Within DFT-r2SCAN, an In atom (bonded to 6 O at 2.13 to 2.27 Å) in a-InGaZnO (In:Ga:Zn = 3:1:1) (defect-free, quenched sample 5) (remark: such values missed their lab check, which had only other elements; a learned potential made the glass) is found to have a ¹¹⁵In NQCC (C_Q) of -121 MHz and a quadrupole asymmetry parameter η of 0.69.
Within HSE06 on r²SCAN geometries, an In atom (bonded to 6 O; 2.84 Å from the defect) at interstitial H (charge -1; as H on metal; nearest metals In at 1.9 Å, In at 2.0 Å, In at 2.8 Å, In at 3.3 Å and In at 3.6 Å) in In2O3 with an amorphous structure (remark: such values missed their lab check, which had only other elements; a learned potential made the glass; usually not the lowest form at this charge) is found to have a ¹¹⁵In NQCC (C_Q) of -274 MHz.